[the mean of r2SCAN and BEEF-vdW] O/Ni/Ni/Co(0001) at +1% strain: adsorption energy E_ads of O at 1/4 monolayer = -2.55 eV, differential O adsorption energy from 1/4 to 1/2 ML = -1.53 eV, incremental adsorption energy of O from 1/2 to 1 ML coverage = -0.03 eV, energy change ΔE for reversing the order of the top two layers beneath an oxygen adlayer = 0.00 eV atom⁻¹
[r2SCAN (VASP, free layers: 2, k points: 12, layers: 4)] O on Al–Ag–Al(111) under +2% strain: adsorption energy E_ads of O at 1/4 monolayer = -4.67 eV, differential O adsorption energy from 1/4 to 1/2 ML = -5.03 eV
[BEEF-vdW (VASP, free layers: 2, k points: 12, layers: 4)] oxygen adsorbed on a Sc bilayer on Zr(0001): adsorption energy E_ads of O at 1/4 monolayer = -6.14 eV, differential O adsorption energy from 1/4 to 1/2 ML = -6.11 eV
[r2SCAN (VASP, free layers: 2, k points: 12, layers: 4)] oxygen on a monolayer of Ru on Ir(111) at +7% strain: adsorption energy E_ads of O at 1/4 monolayer = -3.59 eV, differential O adsorption energy from 1/4 to 1/2 ML = -2.67 eV
[the mean of r2SCAN and BEEF-vdW] O adsorbed on monolayer Ru on Pd(111): adsorption energy E_ads of O at 1/4 monolayer = -3.26 eV, differential O adsorption energy from 1/4 to 1/2 ML = -2.75 eV, incremental adsorption energy of O from 1/2 to 1 ML coverage = -2.14 eV, energy change ΔE for reversing the order of the top two layers beneath an oxygen adlayer = 0.48 eV atom⁻¹
[r2SCAN (VASP, four layers)] O on Sc(0001) under +0.7% strain: adsorption energy E_ads of O at 1/4 monolayer = -6.80 eV
[r2SCAN (VASP, free layers: 2, k points: 12, layers: 4)] O on Ru–Rh–Ru(0001) under +2% strain: adsorption energy E_ads of O at 1/4 monolayer = -3.15 eV, perpendicular stretch frequency ν⊥ of O adatoms at 1/4 ML = 460 1/cm
[BEEF-vdW (VASP)] oxygen on a monolayer of Re on Pt(111) at +3% strain: adsorption energy E_ads of O at 1/4 monolayer = -3.71 eV, differential O adsorption energy from 1/4 to 1/2 ML = -3.36 eV
[BEEF-vdW (Quantum ESPRESSO, free layers: 3, k points: 12, layers: 6)] atomic oxygen on the Ir monolayer supported on Pd(111) at a strain of -3%: adsorption energy E_ads of O at 1/4 monolayer = -1.95 eV, differential O adsorption energy from 1/4 to 1/2 ML = -1.46 eV
[the mean of r2SCAN and BEEF-vdW] O/Ni/Ni/Cu(111) at -4% strain: adsorption energy E_ads of O at 1/4 monolayer = -2.35 eV, ΔΦ at 1/4 ML = 0.99 eV, energy change ΔE for reversing the order of the top two layers beneath an oxygen adlayer = 0.00 eV atom⁻¹
[the mean of r2SCAN and BEEF-vdW] atomic oxygen on the Mo monolayer supported on Pt(111) at a strain of +3%: adsorption energy E_ads of O at 1/4 monolayer = -4.50 eV, differential O adsorption energy from 1/4 to 1/2 ML = -4.39 eV, incremental adsorption energy of O from 1/2 to 1 ML coverage = -3.91 eV, ΔΦ at 1/4 ML = -0.20 eV, perpendicular stretch frequency ν⊥ of O adatoms at 1/4 ML = 488 1/cm, energy change ΔE for reversing the order of the top two layers beneath an oxygen adlayer = 0.82 eV atom⁻¹
[r2SCAN (our DFT code, four layers)] O on W(110) under -2% strain: adsorption energy E_ads of O at 1/4 monolayer = -4.30 eV, differential O adsorption energy from 1/4 to 1/2 ML = -4.22 eV
[the mean of r2SCAN and BEEF-vdW] oxygen on a monolayer of Os on Ir on Os(0001): adsorption energy E_ads of O at 1/4 monolayer = -2.59 eV, ΔΦ at 1/4 ML = -0.04 eV, energy change ΔE for reversing the order of the top two layers beneath an oxygen adlayer = 0.044 eV atom⁻¹
[r2SCAN (our DFT code, free layers: 2, k points: 12, layers: 4)] O adsorbed on monolayer Cu on Ru(0001): adsorption energy E_ads of O at 1/4 monolayer = -2.17 eV, differential O adsorption energy from 1/4 to 1/2 ML = -1.06 eV
[BEEF-vdW (VASP, free layers: 2, k points: 12, layers: 6)] oxygen on Co(0001) at +1% strain: adsorption energy E_ads of O at 1/4 monolayer = -2.56 eV, ΔΦ at 1/4 ML = 0.78 eV
[RPA (VASP)] O on Pd(111) under +1.5% strain: adsorption energy E_ads of O at 1/4 monolayer = -1.36 eV, differential O adsorption energy from 1/4 to 1/2 ML = -0.82 eV
[the mean of r2SCAN and BEEF-vdW] oxygen on a monolayer of Re on Tc(0001) at +1.8% strain: adsorption energy E_ads of O at 1/4 monolayer = -3.59 eV, energy change ΔE for reversing the order of the top two layers beneath an oxygen adlayer = -0.21 eV atom⁻¹
[the mean of r2SCAN and BEEF-vdW] oxygen on a monolayer of Ru on Ir on Rh(111) at +2% strain: adsorption energy E_ads of O at 1/4 monolayer = -2.95 eV, differential O adsorption energy from 1/4 to 1/2 ML = -2.38 eV, incremental adsorption energy of O from 1/2 to 1 ML coverage = -1.87 eV, ΔΦ at 1/4 ML = 0.22 eV, perpendicular stretch frequency ν⊥ of O adatoms at 1/4 ML = 478 1/cm, energy change ΔE for reversing the order of the top two layers beneath an oxygen adlayer = 0.33 eV atom⁻¹
[the mean of r2SCAN and BEEF-vdW] atomic oxygen on the W monolayer supported on Ru(0001) at a strain of +1%: adsorption energy E_ads of O at 1/4 monolayer = -4.26 eV, ΔΦ at 1/4 ML = -0.12 eV, energy change ΔE for reversing the order of the top two layers beneath an oxygen adlayer = 0.41 eV atom⁻¹
[r2SCAN (VASP, free layers: 2, layers: 4)] O on Re(0001) under -2% strain: adsorption energy E_ads of O at 1/4 monolayer = -3.55 eV, differential O adsorption energy from 1/4 to 1/2 ML = -3.44 eV
[r2SCAN (VASP, four layers)] O on Rh(111) under -3.5% strain: adsorption energy E_ads of O at 1/4 monolayer = -2.01 eV, perpendicular stretch frequency ν⊥ of O adatoms at 1/4 ML = 533 1/cm
[the mean of r2SCAN and BEEF-vdW] oxygen on a monolayer of Mo on Rh on Ir(111): adsorption energy E_ads of O at 1/4 monolayer = -4.23 eV, differential O adsorption energy from 1/4 to 1/2 ML = -4.18 eV, incremental adsorption energy of O from 1/2 to 1 ML coverage = -3.72 eV, ΔΦ at 1/4 ML = -0.15 eV, perpendicular stretch frequency ν⊥ of O adatoms at 1/4 ML = 519 1/cm, energy change ΔE for reversing the order of the top two layers beneath an oxygen adlayer = 0.41 eV atom⁻¹
[PET-MAD (a learned potential)] chemisorbed O on 1 ML of Rh on Au-covered Ag(111): adsorption energy E_ads of O at 1/4 monolayer = -4.08 eV, differential O adsorption energy from 1/4 to 1/2 ML = -3.40 eV, incremental adsorption energy of O from 1/2 to 1 ML coverage = -2.51 eV, perpendicular stretch frequency ν⊥ of O adatoms at 1/4 ML = 403 1/cm
[RPA (VASP)] oxygen on Fe(110) at +8% strain: adsorption energy E_ads of O at 1/4 monolayer = -3.05 eV